First-principles data

Crystal & System & Method & Remark & Result \\
\hline
otherwise H-covered 4H-SiC(0001) with bilayer steps & reaction Br* + H* → HBr(g) (recombinative desorption) at an atom of a step's edge and a top atom bonded to it (C-Br and Si-H), 2.62 nm² cell & r2SCAN+rVV10 & a structure isn't fully relaxed; its electronic state is in doubt & R(Br-H) in the transition-state geometry, new bond 2.28 Å; d(Si–H) at the TS (bond cleaved) 1.53 Å; d(C–Br) at the TS (bond cleaved) 3.20 Å; lower bound on the imaginary frequency of the transition state 467 cm⁻¹ \\
fluorinated anatase TiO2(001), with 4.7 terminal F per nm² & etch step HBr(g) → Br (on 1 Ti) + H (on 1 O) (HBr splitting its H-Br bond, starting over Ti and O), 1.28 nm² cell & r2SCAN+rVV10 & the saddle covers only a later part of the step & r(Br-H) at the TS, bond broken 1.50 Å; lower bound on the imaginary frequency of the transition state 276 cm⁻¹ \\
otherwise H-covered Si(001)-2×1 & reaction Br* + H* → HBr(g) (recombinative desorption) at the two atoms of one dimer (Ge-Br and Ge-H), 2.36 nm² cell & r2SCAN+rVV10 & the saddle may be that of another motion & R(Br-H) in the transition-state geometry, new bond 1.42 Å; d(Ge–H) at the TS (bond cleaved) 4.00 Å; d(Ge–Br) at the TS (bond cleaved) 2.95 Å; lower bound on the imaginary frequency of the transition state 96 cm⁻¹ \\
otherwise H-saturated Ge(110) & reaction Br* + H* → HBr(g) (recombinative desorption) at two bonded surface atoms (Ge-Br and Sn-H), cell cross-section 1.36 nm² parallel to the surface & r2SCAN+rVV10 & - & R(Br-H) in the transition-state geometry, new bond 1.62 Å; d(Sn–H) at the TS (bond cleaved) 2.18 Å; d(Ge–Br) at the TS (bond cleaved) 2.71 Å; lower bound on the imaginary frequency of the transition state 230 cm⁻¹ \\